Computed values

NbAu (100) surface (Cmme, orthorhombic), 5.4 Å film; PBEsol; density of states within about 0.2 eV of the Fermi level: 0.776 states/eV per atom
Ba₄SnP (101) surface (P4/mmm, tetragonal), 4.6 Å film; r2SCAN+SOC; density of states within about 0.2 eV of the Fermi level: 1.038 states/eV per atom
V-phase Sc₂AlSi₂ (100) surface, 19.6 Å film; PBEsol; density of states within about 0.2 eV of the Fermi level: 0.460 states/eV per atom
SrLaAu₃ (001) surface (Cmcm, orthorhombic), 9.1 Å film; WC; density of states within about 0.2 eV of the Fermi level: 0.634 states/eV per atom